optB86b-vdW run on KCdFCl2 (P21/m), neutral H interstitial, 30-atom cell finished: total spin moment per cell = 1 μB, maximum local spin moment = 0.286 μB
DFT-r2SCAN run on Ga₅N₂As₂Sb (R3m), (112̄0) face, film 7.4 angstroms in thickness finished: mean nearest-neighbor separation = 2.169 Å, film thickness t from the outermost nuclear positions = 7.413 Å, shortest interatomic distance d_min = 1.850 Å